When an O atom (bonded to 3 In; 3.54 Å from the defect) at an O vacancy holding one H (charge +1; as H on metal; the missing O was bonded to 2 In and 2 Zn; nearest metals Zn at 1.9 Å, In at 2.2 Å, In at 2.3 Å, Zn at 2.7 Å and In at 3.8 Å) in amorphous In-Zn oxide (In:Zn = 5:1) is calculated with HSE06 on r2SCAN geometries (remark: such values missed their lab check; a learned potential made the glass), the ¹⁷O NMR quadrupolar coupling parameter C_Q is 3.23 MHz.

We ran HSE06 on r2SCAN geometries on an O atom (bonded to 3 In and 1 Ga at 1.83 to 2.26 Å) (the higher in coupling of 2 such) in amorphous oxide of In and Ga in the atomic ratio 2:1 (pristine, quenched model 3) (remark: such values missed their lab check; a learned potential made the glass) and found that its ¹⁷O NMR quadrupolar coupling parameter C_Q is -1.55 MHz.

When an O atom (bonded to 3 Ga at 1.83 to 1.95 Å) (the 3rd highest in coupling of 3 such) in amorphous oxide of Ga and Zn in the atomic ratio 5:1 (pristine, quenched model 4) is calculated with HSE06 on r2SCAN geometries (remark: such values missed their lab check; a learned potential made the glass), the ¹⁷O NMR quadrupolar coupling parameter C_Q is 4.19 MHz.

We ran HSE06 on r2SCAN geometries on an O atom (bonded to 1 In, 1 Ga and 2 Zn; to 1 In, 1 Ga and 1 Zn without the defect; 2.63 Å from the defect) at interstitial H (charge -1; as H on metal; nearest metals Zn at 1.6 Å, Zn at 1.9 Å, Ga at 2.5 Å, Zn at 2.6 Å and Ga at 3.0 Å) in In-Ga-Zn oxide (amorphous, 1:1:2 metal atomic ratio) (remark: such values missed their lab check; a learned potential made the glass; usually not the lowest form at this charge) and found that its ¹⁷O NMR quadrupolar coupling parameter C_Q is 4.47 MHz.

When an O atom (bonded to 1 In and 2 Zn; to 1 In and 3 Zn without the defect; 2.99 Å from the defect) at two interstitial H from a split H2 (charge 0; as one H on metal and a hydroxyl; the metals nearest to either H are Zn at 1.6 Å, Zn at 1.7 Å, In at 2.6 Å, Zn at 2.6 Å and In at 2.6 Å) in amorphous oxide of In and Zn in the atomic ratio 2:1 is calculated with DFT-r2SCAN (remark: such values missed their lab check; a learned potential made the glass), the ¹⁷O NMR quadrupolar coupling parameter C_Q is 4.02 MHz and the η (EFG) is 0.68.

We ran HSE06 on r2SCAN geometries on an O atom (bonded to 1 In and 3 Zn at 1.97 to 2.21 Å) in In-Ga-Zn oxide (amorphous, 2:1:3 metal atomic ratio) (pristine, quenched model 3) (remark: such values missed their lab check; a learned potential made the glass) and found that its ¹⁷O NMR quadrupolar coupling parameter C_Q is -3.66 MHz.

We ran DFT-r2SCAN on an O atom (bonded to 2 In and 1 Ga at 1.83 to 2.12 Å) in amorphous In-Ga-Zn oxide (In:Ga:Zn = 4:1:1) (defect-free, quenched sample 6) (remark: such values missed their lab check; a learned potential made the glass) and found that its ¹⁷O NMR quadrupolar coupling parameter C_Q is 6.26 MHz and its η (EFG) is 0.37.

We ran DFT-r2SCAN on an O atom (bonded to 2 In and 1 Ga; 3.37 Å from the defect) at an O vacancy (charge +2; the missing O was bonded to 2 In and 1 Ga; nearest metals Ga at 2.1 Å, In at 2.3 Å, In at 3.2 Å, In at 3.2 Å and Zn at 4.0 Å) in low-density amorphous structure of InGaZnO4 at 4.75 grams per cubic centimetre (remark: such values missed their lab check; a learned potential made the glass; includes a lasting rearrangement of the glass) and found that its ¹⁷O NMR quadrupolar coupling parameter C_Q is 4.60 MHz and its η (EFG) is 0.68.

We ran DFT-r2SCAN on an O atom (bonded to 4 Zn; 3.34 Å from the defect) at an O vacancy holding two H (charge 0; as two H on metals; the missing O was bonded to 1 Ga and 3 Zn; nearest metals Zn at 1.6 Å, Ga at 2.0 Å, Zn at 2.2 Å, Zn at 2.3 Å and Ga at 3.3 Å) in amorphous oxide of Ga and Zn in the atomic ratio 1:5 (remark: such values missed their lab check; a learned potential made the glass) and found that its ¹⁷O NMR quadrupolar coupling parameter C_Q is 2.09 MHz and its η (EFG) is 0.67.

We ran LAK on r2SCAN geometries on an O atom (bonded to 3 In and 1 Zn; 3.06 Å from the defect) at two interstitial H from a split H2 (charge 0; as one H on metal and a hydroxyl; the metals nearest to either H are Zn at 1.6 Å, Zn at 2.4 Å, Zn at 2.4 Å, Zn at 2.5 Å and In at 2.6 Å) in amorphous oxide of In and Zn in the atomic ratio 1:2 (remark: such values missed their lab check; a learned potential made the glass) and found that its ¹⁷O NMR quadrupolar coupling parameter C_Q is 2.46 MHz.

When an O atom (bonded to 2 In, 1 Ga and 1 Zn; 3.94 Å from the defect) at interstitial H (charge -1; as a hydroxyl; nearest metals Ga at 2.4 Å, Zn at 2.5 Å, In at 2.6 Å, In at 2.8 Å and In at 2.9 Å) in In-Ga-Zn oxide (amorphous, 3:1:1 metal atomic ratio) is calculated with LAK on r2SCAN geometries (remark: such values missed their lab check; a learned potential made the glass; it may ionize in a larger cell; metals trap two of the electrons, and in HSE06 such forms are almost never as stable as charge +1; includes a lasting rearrangement of the glass; the sign means little, as η is near 1), the ¹⁷O NMR quadrupolar coupling parameter C_Q is -2.19 MHz.

We ran LAK on r2SCAN geometries on an O atom (bonded to 3 Ga; 3.06 Å from the defect) at an O vacancy (charge +2; the missing O was bonded to 4 Ga; nearest metals Ga at 2.2 Å, Ga at 2.3 Å, Ga at 3.1 Å, Ga at 3.1 Å and Ga at 3.1 Å) in amorphous oxide of In and Ga in the atomic ratio 1:5 (remark: such values missed their lab check; a learned potential made the glass; includes a lasting rearrangement of the glass) and found that its ¹⁷O NMR quadrupolar coupling parameter C_Q is 3.93 MHz.

When an O atom (bonded to 1 In, 1 Ga and 1 Zn at 1.84 to 2.13 Å) in In-Ga-Zn oxide (amorphous, 3:2:1 metal atomic ratio) (pristine, quenched model 5) is calculated with HSE06 on r2SCAN geometries (remark: such values missed their lab check; a learned potential made the glass), the ¹⁷O NMR quadrupolar coupling parameter C_Q is -4.70 MHz.

When an O atom (bonded to 3 Ga; 3.26 Å from the defect) at an O vacancy (charge 0; the missing O was bonded to 3 Ga; nearest metals Ga at 1.4 Å, Ga at 1.9 Å, Ga at 2.3 Å, In at 3.4 Å and Ga at 3.7 Å) in amorphous oxide of In and Ga in the atomic ratio 1:1 is calculated with HSE06 on r2SCAN geometries (remark: such values missed their lab check; a learned potential made the glass), the ¹⁷O NMR quadrupolar coupling parameter C_Q is 4.23 MHz.

We ran HSE06 on r2SCAN geometries on an O atom (bonded to 1 Ga and 2 Zn; 3.39 Å from the defect) at interstitial H (charge -1; as a hydroxyl; nearest metals Zn at 2.4 Å, Ga at 2.4 Å, Ga at 2.6 Å, Ga at 2.8 Å and Zn at 3.1 Å) in In-Ga-Zn oxide (amorphous, 1:3:6 metal atomic ratio) (remark: such values missed their lab check; a learned potential made the glass; metals trap two of the electrons, and in HSE06 such forms are almost never as stable as charge +1) and found that its ¹⁷O NMR quadrupolar coupling parameter C_Q is 4.02 MHz.

We ran DFT-r2SCAN on an O atom (bonded to 2 In and 1 Zn at 1.92 to 2.15 Å) in In-Ga-Zn oxide (amorphous, 5:1:6 metal atomic ratio) (pristine, quenched model 5) (remark: such values missed their lab check; a learned potential made the glass) and found that its ¹⁷O NMR quadrupolar coupling parameter C_Q is 4.93 MHz and its η (EFG) is 0.58.

We ran HSE06 on r2SCAN geometries on an O atom (bonded to 1 In and 2 Ga; 2.52 Å from the defect) at an O vacancy holding two H (charge +2; as one H on metal and a hydroxyl; the missing O was bonded to 2 In and 1 Ga; nearest metals Ga at 1.8 Å, In at 2.1 Å, In at 2.5 Å, Ga at 2.9 Å and Zn at 3.1 Å) in In-Ga-Zn oxide (amorphous, 2:3:1 metal atomic ratio) (remark: such values missed their lab check; a learned potential made the glass) and found that its ¹⁷O NMR quadrupolar coupling parameter C_Q is 6.41 MHz.

When an O atom (bonded to 1 Ga and 2 Zn; 2.83 Å from the defect) at interstitial H (charge -1; as H on metal; nearest metals Zn at 1.7 Å, Ga at 1.7 Å, Ga at 2.7 Å, Zn at 2.8 Å and Zn at 3.1 Å) in amorphous oxide of Ga and Zn in the atomic ratio 1:2 is calculated with LAK on r2SCAN geometries (remark: such values missed their lab check; a learned potential made the glass; usually not the lowest form at this charge), the ¹⁷O NMR quadrupolar coupling parameter C_Q is 3.78 MHz.

When an O atom (bonded to 2 Ga and 1 Zn; 3.10 Å from the defect) at interstitial H (charge +1; as a hydroxyl; nearest metals Zn at 2.5 Å, Ga at 2.5 Å, Zn at 2.5 Å, Zn at 2.6 Å and Ga at 2.8 Å) in amorphous Ga-Zn oxide (Ga:Zn = 1:1) is calculated with LAK on r2SCAN geometries (remark: such values missed their lab check; a learned potential made the glass; includes a lasting rearrangement of the glass; the sign means little, as η is near 1), the ¹⁷O NMR quadrupolar coupling parameter C_Q is -4.29 MHz.

We ran DFT-r2SCAN on an O atom (bonded to 4 Ga; 3.75 Å from the defect) at an O vacancy holding two H (charge +2; as one H on metal and a hydroxyl; the missing O was bonded to 3 Ga; nearest metals Ga at 1.7 Å, Ga at 2.1 Å, Ga at 2.9 Å, Ga at 3.3 Å and Ga at 3.4 Å) in amorphous-phase Ga2O3 (remark: such values missed their lab check; a learned potential made the glass; the sign means little, as η is near 1) and found that its ¹⁷O NMR quadrupolar coupling parameter C_Q is -2.58 MHz and its η (EFG) is 0.98.

We ran DFT-r2SCAN on an O atom (bonded to 2 Ga and 1 Zn; 2.07 Å from the defect) at interstitial H (charge +1; as a hydroxyl; nearest metals Ga at 2.5 Å, Ga at 2.6 Å, Ga at 2.7 Å, Zn at 2.9 Å and Ga at 2.9 Å) in amorphous oxide of Ga and Zn in the atomic ratio 2:1 (remark: such values missed their lab check; a learned potential made the glass; includes a lasting rearrangement of the glass) and found that its ¹⁷O NMR quadrupolar coupling parameter C_Q is 4.77 MHz and its η (EFG) is 0.34.

When an O atom (neighbours In at 2.07 Å (which has 5 O), In at 2.12 Å (6 O), In at 2.20 Å (5 O); 2.66 Å from the defect) at interstitial H (charge -1; as H on metal; nearest metals In at 1.8 Å, In at 2.0 Å, In at 2.9 Å, In at 3.1 Å and In at 3.1 Å) in amorphous-phase In2O3 is calculated with HSE06 on r2SCAN geometries (remark: such values missed their lab check; a learned potential made the glass; usually not the lowest form at this charge; includes a lasting rearrangement of the glass; the sign means little, as η is near 1), the ¹⁷O NMR quadrupolar coupling parameter C_Q is 3.20 MHz and the η (EFG) is 0.93.

When an O atom (bonded to 2 In and 1 Zn; 3.15 Å from the defect) at an O vacancy (charge +2; the missing O was bonded to 2 In and 2 Zn; nearest metals In at 2.4 Å, In at 2.5 Å, Zn at 2.6 Å, Zn at 2.6 Å and Zn at 3.4 Å) in amorphous oxide of In and Zn in the atomic ratio 1:5 is calculated with LAK on r2SCAN geometries (remark: such values missed their lab check; a learned potential made the glass), the ¹⁷O NMR quadrupolar coupling parameter C_Q is 4.88 MHz.

When an O atom (bonded to 4 In at 2.15 to 2.20 Å) in amorphous oxide of In and Ga in the atomic ratio 3:1 (pristine, quenched model 8) is calculated with DFT-r2SCAN (remark: such values missed their lab check; a learned potential made the glass), the ¹⁷O NMR quadrupolar coupling parameter C_Q is 1.22 MHz and the η (EFG) is 0.38.